DFT results

Task: estimate the DFT (r2SCAN) result for interstitial N in a stack of amorphous Ta2O5 between TiN(001) electrodes with 5.2 more O per nm² (0.8 Å from the electrode's outer plane at interface 1, 8.6×10¹³ per cm²) (remark: one site in one model; another form of the defect shifts it differently; only its sign was checked against measurements).
Answer: shift of the electron barrier (positive if the effective work function rises) 0.01 eV